Task: estimate the HSE result for a near-interface Ga dangling bond (three N neighbours) with an extra H, Si₃N₄ on polar-face Al₀.₂₅Ga₀.₇₅N (in Al₀.₂₅Ga₀.₇₅N, 0.6 Å from the metal-polar Al₀.₂₅Ga₀.₇₅N(0001)/Si₃N₄ interface (no. 1)) (remark: one site in one model; a lower structure may be missing; a form with H as a separate proton is probably lower; not checked against measurements).
Answer: energy gain on capture of a free H atom (positive if bound) without change of the charge state 0 3.48 eV and energy cost of removing the bound H as a free atom with the Fermi energy at the valence band edge Ev of Al₀.₂₅Ga₀.₇₅N 0.59 eV

Q: What does HSE06-D3(BJ)//r2SCAN+rVV10 give for the ligand transfer O* + CCl4 → O-CCl3* + Cl*, which hands Cl to a top W atom (originally bonded to 5 O) on unmodified (001) face of monoclinic-phase WO₃ (cell area 1.08 nm²) (remark: not checked against measurements)?
A: The adsorption energy E_ads prior to reaction, with negative values for exothermic adsorption is -0.60 eV, the reaction energy from the separated reactants to the product is -0.58 eV and the product energy relative to the isolated reactants, at the most favourable site found is -0.71 eV.

Task: estimate the r2SCAN+rVV10 result for the etch step (*C)3CH + NF2(g) → (*C)3C• + NHF2(g) (NF2• taking H) on diamond(111) with one H on each top C atom (in-plane cell area of 0.88 nm²) (remark: this method missed its lab check on barriers; semilocal DFT tends to lower or remove radicals' barriers).
Answer: ΔE‡ measured from the separated reactants 0.73 eV and reverse activation energy relative to the adsorbed products 0.05 eV

Task: estimate the r²SCAN result for the lithium–aluminum complex (Liᵢ–Al_Ge) in diamond-cubic germanium (at the measured lattice, charge 0, C3v symmetry, atom: the defect's Li, with 1 Al and 9 Ge as neighbours).
Answer: maximum eigenvalue of the atom's 3×3 on-site Hessian block (all other atoms frozen) 3.22 eV/Å², self-force constant along the middle principal axis with the rest of the lattice frozen 3.04 eV/Å² and on-site IFC (softest axis, other atoms fixed) 3.00 eV/Å²

Q: What does r2SCAN-D4//ωB97X-D3(BJ) give for the gas-phase dissociative electron attachment e⁻ + NbF4(NEtMe) → NbF4⁻ + NEtMe (remark: not checked against measurements)?
A: The minimum energy thermochemically required for the reaction at 0 K is 1.74 eV.

Q: What does DD-r2SCAN give for interstitial molybdenum (Moᵢ) in α-aluminum(III) oxide (#167) (total spin moment of 1 μB in the +5 charge state and 2 μB in the +4 charge state) (remark: the same atoms are lower as another defect; an unsure charge correction; such barriers missed their lab check, and real ones can be far lower)?
A: The height of the crossing point above the initial-state minimum in the configuration coordinate diagram, hole capture at q = +4 is 0.00 eV and the non-radiative hole-capture barrier by Marcus theory, starting from charge state +4 is 0.00 eV.

Task: estimate the r2SCAN molecular dynamics result for a primary In recoil in As₂GaIn (ZB with CuAu ordering, 4 As nearest neighbours, 144-atom cell, 0 K, PKA direction ~3° off [-1-1-1], 67° off the nearest-neighbour bond, straight-line miss distance 2.1 Å at the As atom 4.3 Å ahead, single run at 9.09 eV) (remark: may be off, as a trajectory didn't conserve energy well).
Answer: kinetic energy of the primary knock-on atom at 840.73 fs 0.00 eV

Q: What does ωB97M-V/SMD//B3LYP-D4 give for H₃PO₄-assisted hydrolysis of the Si–Ge bond in the SiGe cluster model SiH(OH)₂-GeH₃ in aqueous solution (plus 3 explicit H2O, etchant conc. 1 M, proceeding associatively on a path other than the lowest found) (remark: this method missed its lab check; ωB97M-V's barriers for Ge and SiGe are far above those from measured etch rates)?
A: The free energy of activation ΔG_act (25 °C, max. rise from reactants or any prior minimum) is 88.5 kJ/mol.